First-principles data

crystal  space group  case  functional  remark  result
Cs₃FeS₃  P6₃/m  -  DFT (r2SCAN)  -  largest site-resolved magnetic moment 3.53 μB; μ0M 0.00 T; ferromagnetic stabilization energy relative to the lowest competing magnetic order -4 meV per magnetic atom
K₂ZnS₂  Ibam  -  r2SCAN+rVV10  -  mass per unit volume 2.69 g/cm³; decomposition energy (negative if stable) -46 meV per atom; cohesion energy 3.21 eV atom⁻¹
Mn4FeCo7Si4  P-43m  -  DFT (r2SCAN)  -  largest site-resolved magnetic moment 3.00 μB; μ0M 1.28 T; magnitude of the spin polarisation P at the Fermi energy 100 %
NaReO₃  Fd3̄m  no spin  DFT (r2SCAN)  -  V/N 13.3 Å^3/atom
Ca3Rh2Be2Si4  Immm  -  DFT (r2SCAN)  -  ΔHf -0.66 eV atom⁻¹
Mn₃Ni₂PdAs₃  I4̄m2  -  DFT (r2SCAN)  -  calculated band gap Eg 0.00 eV
LaPa₂Zn₉  R3̄m  -  DFT (r2SCAN)  the magnetic order is undecided  net spin moment 0.12 Bohr magnetons per atom
TaFe₃  Fm3̄m  -  DFT (r2SCAN)  -  largest site-resolved magnetic moment 2.85 μB; μ0M 1.30 T; magnitude of the spin polarisation P at the Fermi energy 28 %; ferromagnetic stabilization energy relative to the lowest competing magnetic order 119 meV per magnetic atom
HfZr2O5Te  P-3m1  -  r2SCAN+rVV10  -  net spin moment 0.00 Bohr magnetons per atom
Sb₂C₆PF₉  Pm  -  r2SCAN+rVV10  -  bulk modulus B 48 GPa
MoSiN₂S  P3m1  -  r2SCAN+rVV10  -  mass per unit volume 4.90 g/cm³; decomposition energy (negative if stable) 67 meV per atom; cohesion energy 5.73 eV atom⁻¹
Li₃Mg₂Hg₂  R3̄m  -  DFT (r2SCAN)  -  ΔHf -0.28 eV atom⁻¹